First-principles data

[DFT (LDA)] MoSiC2 (P3m1, no. 156): Fermi-surface average of vF = 3.650 10⁵ m/s
[DFT-PBE] CoFe2Ni (Pmm2, no. 25) (remark: doubtful): Fermi-surface average of vF = 2.409 10⁵ m/s
[DFT-PBE] zirconium(III) nitride (P63/mmc, no. 194), -1.5% biaxial strain in the (0001) plane (remark: doubtful): Fermi-surface average of vF = 4.787 10⁵ m/s
[DFT-PBE] InLiO (P4/mmm): Fermi-surface average of vF = 7.100 10⁵ m/s
[DFT-PBE] TlGaBi2 (P4/mmm, no. 123) (remark: doubtful): Fermi-surface average of vF = 8.952 10⁵ m/s
[BLYP] L12 Pt3In (Pm-3m, no. 221): Fermi-surface average of vF = 3.578 10⁵ m/s, G_VRH = 46.74 GPa, Hill-averaged Young's modulus = 128.3 GPa, elastic tensor component C11 = 210.8 GPa, elastic tensor component C12 = 145.6 GPa, elastic tensor component C44 = 59.53 GPa
[revTPSS] L12 Ni3Ge: Fermi-surface average of vF = 1.616 10⁵ m/s
[DFT-PBEsol] PtCoO2 (R-3m, no. 166), -3% uniaxial strain along [11-20] (remark: doubtful: two programs disagree under PBEsol): Fermi-surface average of vF = 5.314 10⁵ m/s
[DFT (LDA)] barium dicarbide (P6/mmm, no. 191): Fermi-surface average of vF = 9.071 10⁵ m/s
[AM05] Fe2AsBr (R-3m), on the lattice of Fe2PBr: Fermi-surface average of vF = 1.399 10⁵ m/s, largest single-site spin moment (m_max) = 1.050 μ_B
[revPBE] fluorite-type PtSn2 (Fm-3m, no. 225) (remark: doubtful): Fermi-surface average of vF = 9.015 10⁵ m/s
[DFT-PBE] CoNiSnSi (P4mm, no. 99), -0.5% biaxial strain in the (001) plane: Fermi-surface average of vF = 3.193 10⁵ m/s
[optB86b-vdW] TaGe (Fm-3m, no. 225) (remark: doubtful): Fermi-surface average of vF = 5.927 10⁵ m/s
[DFT-PBE] SnCdSe2 (P4/mmm), +2.4% uniaxial strain along [001], other dimensions held (remark: doubtful): Fermi-surface average of vF = 6.534 10⁵ m/s
[DFT-PBE] PdAu2Sn (P3m1, no. 156), at 8 GPa (remark: doubtful): Fermi-surface average of vF = 7.353 10⁵ m/s
[DFT-PBEsol] TiCoMoAl (F-43m, no. 216) (remark: doubtful): Fermi-surface average of vF = 2.374 10⁵ m/s
[DFT-PBEsol] Al2CoNi (P4/mmm, no. 123) (remark: doubtful): Fermi-surface average of vF = 3.818 10⁵ m/s
[WC] SnAl3 (Cmmm) (remark: doubtful): Fermi-surface average of vF = 11.23 10⁵ m/s
[DFT-PBEsol] AuIn3 (Immm, no. 71), on the lattice of CuIn3 (remark: doubtful): Fermi-surface average of vF = 10.95 10⁵ m/s
[DFT-r2SCAN] PtCoOSe (R3m), +2.25% uniaxial strain along [1-100], other dimensions held: Fermi-surface average of vF = 4.242 10⁵ m/s
[DFT (LDA)] As (Pm-3m): Fermi-surface average of vF = 16.79 10⁵ m/s
[LAK] CuMo3 (R-3m, no. 166) (remark: doubtful): Fermi-surface average of vF = 5.099 10⁵ m/s
[DFT-PBEsol] InBNSb (P3m1), +1.5% biaxial strain in the (11-20) plane, other dimensions held (remark: doubtful): Fermi-surface average of vF = 3.664 10⁵ m/s
[DFT-r2SCAN] AgIn (P3m1), +1.6% uniaxial strain along [0001]: Fermi-surface average of vF = 9.854 10⁵ m/s, ΔE vs. the undeformed cell = 1.137 meV/atom, uniaxial stress σ (positive in tension) = 0.666 GPa
[DFT-r2SCAN] ZrTiSi2 (Pmm2, no. 25), at 10 GPa (remark: doubtful): Fermi-surface average of vF = 5.269 10⁵ m/s
[DFT-r2SCAN] AuAg2Sb (P3m1) (remark: doubtful): Fermi-surface average of vF = 10.28 10⁵ m/s
[DFT-PBEsol] TlScTe2 (P4/mmm, no. 123): Fermi-surface average of vF = 3.764 10⁵ m/s, elastic tensor component C11 = 56.42 GPa, elastic tensor component C12 = 64.22 GPa, elastic tensor component C13 = 32.74 GPa, elastic tensor component C33 = 97.98 GPa, elastic tensor component C44 = -4.35 GPa
[DFT-PBE] NiAg (P4/mmm), on the lattice of NiCu: Fermi-surface average of vF = 3.525 10⁵ m/s, largest single-site spin moment (m_max) = 0.039 μ_B
[WC] BaPtSb (P-6m2, no. 187) (remark: doubtful): Fermi-surface average of vF = 4.246 10⁵ m/s
[DFT-r2SCAN] HfH2 (I4/mmm), on the lattice of TiH2 (remark: doubtful): Fermi-surface average of vF = 4.803 10⁵ m/s
[DFT (LDA)] gallium monoarsenide (P63/mmc, no. 194): Fermi-surface average of vF = 3.862 10⁵ m/s
[RPBE] AgInSn (Cm, no. 8) (remark: doubtful): Fermi-surface average of vF = 10.20 10⁵ m/s